LiSrN (space group P42/mmc), (101) surface, ending in half a plane of Li over Sr
functional: r2SCAN meta-GGA
Li surface-atom displacement along the outward normal, referenced to the slab center: -0.41 Å